{"compound": "C10H16O5", "space_group": "No. 1", "system": "at a pressure of 0.5 GPa", "method": "r2SCAN+D3(BJ)", "minimum optical phonon frequency ω_min at the Γ point (imaginary modes negative) [1/cm]": 63.85}
{"compound": "PtLiRbF6", "space_group": "No. 149", "method": "r²SCAN", "minimum optical phonon frequency ω_min at the Γ point (imaginary modes negative) [1/cm]": 62.03}
{"compound": "AlCu2W", "space_group": "No. 123", "method": "GGA-PBEsol", "minimum optical phonon frequency ω_min at the Γ point (imaginary modes negative) [1/cm]": 131.6}
{"compound": "HgF", "space_group": "No. 139", "method": "optPBE-vdW", "minimum optical phonon frequency ω_min at the Γ point (imaginary modes negative) [1/cm]": 40.91}
{"compound": "LaPtCuIn2", "space_group": "P4/nmm", "method": "PET-OMat-S (machine-learned potential)", "minimum optical phonon frequency ω_min at the Γ point (imaginary modes negative) [1/cm]": -40.57}
{"compound": "Pt6PdTi", "space_group": "No. 12", "method": "PET-OMAD-S (machine-learned potential)", "minimum optical phonon frequency ω_min at the Γ point (imaginary modes negative) [1/cm]": 79.48}
{"compound": "Sn2AlCo2", "space_group": "No. 164", "method": "GGA-PBEsol", "minimum optical phonon frequency ω_min at the Γ point (imaginary modes negative) [1/cm]": 123.2}
{"compound": "TiCrF5", "space_group": "No. 71", "method": "GGA-PBEsol", "minimum optical phonon frequency ω_min at the Γ point (imaginary modes negative) [1/cm]": -208.4}